Simulation summary

Within DFT (r2SCAN), SrSnS3 (space group C2/m) (remark: without LO-TO splitting) is found to have a highest optical phonon frequency at Γ of 357 cm-1. Within DFT (PBEsol), Sr3Al2As4 (space group C2/c) (at 0.5 GPa) (remark: without LO-TO splitting) is found to have a highest optical phonon frequency at Γ of 347 cm-1. MnFe7 (space group Fm-3m) was studied in MEAM (force field) (remark: without LO-TO splitting), where its highest optical phonon frequency at Γ equals 252 cm-1. Within PET-MAD-S 1.6 (machine-learned potential), Sr2MgBi2 (space group Cmc21) (remark: without LO-TO splitting) is found to have a highest optical phonon frequency at Γ of 227 cm-1. Sr2SnO4 (space group Cmce) (-2% biaxial strain in the (100) plane) was studied in rigid-ion Morse (force field) (remark: doubtful; without LO-TO splitting), where its highest optical phonon frequency at Γ equals 783 cm-1. Y2NBi (space group P4/nmm) (-2% biaxial strain in the (110) plane) was studied in DFT (PBEsol) (remark: without LO-TO splitting), where its highest optical phonon frequency at Γ equals 518 cm-1. Within DFT (PBEsol), Rb2CaZnF6 (space group Fm-3m) (on the lattice of Rb2CaCdF6) (remark: without LO-TO splitting) is found to have a highest optical phonon frequency at Γ of 406 cm-1. Within DFT (r2SCAN), MgCdZn2Se4 (space group Amm2) (remark: without LO-TO splitting) is found to have a highest optical phonon frequency at Γ of 298 cm-1. Within DFT (PBEsol), CaIn2Te4 (space group I4/m) (remark: without LO-TO splitting) is found to have a highest optical phonon frequency at Γ of 189 cm-1. Li3BN2 (space group P42/mnm) (at 15 GPa) was studied in DFT-LDA (remark: without LO-TO splitting), where its highest optical phonon frequency at Γ equals 1838 cm-1. Within rVV10, TiN2O6F2 (space group P-3) (remark: without LO-TO splitting) is found to have a highest optical phonon frequency at Γ of 977 cm-1. Within PET-MAD-S 1.6+D3(BJ) (machine-learned potential), CdHg5S4Te2 (space group P3m1) (+2% uniaxial strain along [11-20]) (remark: without LO-TO splitting) is found to have a highest optical phonon frequency at Γ of 279 cm-1. In7As2Sb5 (space group R3m) (-0.75% uniaxial strain along [11-20]) was studied in DFT (PBEsol) (remark: without LO-TO splitting), where its highest optical phonon frequency at Γ equals 204 cm-1. Within DFT (r2SCAN), Cs2MgH4 (space group I4/mmm) (remark: without LO-TO splitting) is found to have a highest optical phonon frequency at Γ of 1051 cm-1. Within DFT (PBEsol), BeZnS2 (space group Pmc21) (remark: without LO-TO splitting) is found to have a highest optical phonon frequency at Γ of 582 cm-1. Within DFT (PBEsol), Li2ZnSnSe2Te2 (space group C2) (on the lattice of Li2CdSnSe2Te2) (remark: without LO-TO splitting) is found to have a highest optical phonon frequency at Γ of 331 cm-1. Rb3HCl2 (space group P-3m1) was studied in DFT (PBEsol) (remark: without LO-TO splitting), where its highest optical phonon frequency at Γ equals 585 cm-1. rock-salt TiN (space group Fm-3m) (-2% biaxial strain in the (111) plane) was studied in hybrid DFT (HSE06) (remark: without LO-TO splitting), where its highest optical phonon frequency at Γ equals 582 cm-1. Ce2N2Se (space group P-3m1) (-3% biaxial strain in the (0001) plane, other dimensions held) was studied in DFT (PBEsol) (remark: without LO-TO splitting), where its highest optical phonon frequency at Γ equals 459 cm-1. Within PET-OMat-S (machine-learned potential), beta1-Cu3Al (space group Fm-3m) (+1% biaxial strain in the (111) plane) (remark: without LO-TO splitting) is found to have a highest optical phonon frequency at Γ of 288 cm-1. Cu2SnTe3 (space group Imm2) (at 1.5 GPa) was studied in DFT (PBEsol) (remark: without LO-TO splitting), where its highest optical phonon frequency at Γ equals 196 cm-1. Within optB88-vdW, ZnTlAsSe (space group R3m) (remark: without LO-TO splitting) is found to have a highest optical phonon frequency at Γ of 210 cm-1. Within DFT (PBEsol), Ga5N2As3 (space group Imm2) (on the lattice of Ga5N2P3) (remark: without LO-TO splitting) is found to have a highest optical phonon frequency at Γ of 589 cm-1. Within DFT (PBEsol), D03 Fe3Ga (space group Fm-3m) (+2.25% shear strain between [001] and [110]) (remark: without LO-TO splitting) is found to have a highest optical phonon frequency at Γ of 298 cm-1.